Simulation summary

Task: estimate the PBE+U result for Mn2Te3O9 [P63/m].
Answer: volume per atom 17.0 Å³/atom